DFT results

cadmium tin phosphide (110) covered by zinc germanium arsenide (110)
functional: r2SCAN+rVV10
remark: not checked against measurements
valence band offset ΔE<sub>v</sub> (positive if lower in the substrate): 0.41 eV
conduction band offset ΔE<sub>c</sub> (positive if lower in the substrate): 0.18 eV

TaPd2 on SiGe(110)
functional: r2SCAN with HSE06 band edges
remark: this method failed its lab check
Φ<sub>Bn</sub>: 0.75 eV
Φ<sub>Bp</sub>: 0.29 eV

aluminum antimonide (001) covered by yttrium monotelluride
functional: r2SCAN with HSE06 band edges
remark: this method failed its lab check
Φ<sub>Bn</sub>: 0.94 eV
Φ<sub>Bp</sub>: 0.63 eV

titanium disilicide (001) (Cmcm)/palladium(II) selenide (100) interface
functional: r2SCAN+rVV10
remark: this method failed a lab check: work of separation
W<sub>sep</sub>: 2.02 J m-2

a-Sn<sub>0.6</sub>Hf<sub>0.4</sub>O<sub>2</sub> in contact with 4H-SiC
functional: r2SCAN with hybrid band edges
remark: a learned potential made the glass; this method failed a lab check: barrier for electrons
conduction band discontinuity (insulator minus the semiconductor): -1.071 eV

As substituting for Si at the TiC(111)/4H-SiC(000-1) interface, 0.76·10¹⁴ at./cm²
functional: r2SCAN
remark: a nearly equal site gives another shift; the Fermi level reaches a band edge; an idealized interface; this method failed its lab check on Si and Ge
change in the conduction-band Schottky barrier with dopant segregation (doped − undoped): -0.46 eV

4H-SiC(000-1) covered by antimony
functional: r2SCAN
interface energy E<sub>int</sub>: 1.50 J m-2

tantalum(100)/copper zinc germanium sulfide (001) interface
functional: r2SCAN+rVV10
remark: this method failed a lab check: work of separation
W<sub>sep</sub>: 3.50 J m-2

GeAsSe(001)/Ca<sub>4</sub>Sb<sub>2</sub>O(001) interface
functional: r2SCAN+rVV10
W<sub>sep</sub>: 0.41 J m-2
d<sub>min</sub> (film–substrate): 3.21 Å
potential step due to the interface dipole: 0.38 eV

indium phosphide (110) covered by ErGa<sub>3</sub>
functional: r2SCAN with HSE06 band edges
remark: this method failed its lab check; 4f levels left out
Φ<sub>Bn</sub>: 0.11 eV
Φ<sub>Bp</sub>: 1.23 eV

Si_Ge at the NiGe(101)/Ge(111) interface, 1.79·10¹⁴ at./cm²
functional: HSE06
remark: an idealized interface; the same calculation in r2SCAN failed its lab check
E(impurity at interface) − E(impurity in bulk Ge): -0.25 eV
interface segregation energy with respect to a bulk-like site in NiGe: 0.07 eV
partitioning energy (bulk NiGe minus bulk Ge): -0.31 eV

Pt in the Ir matrix (T = 450 K)
functional: r2SCAN
free energy of solute segregation to grain boundaries: -0.309 eV
GB segregation energy at the energetically preferred site: -0.493 eV
misfit volume ΔV: 1.042 Å3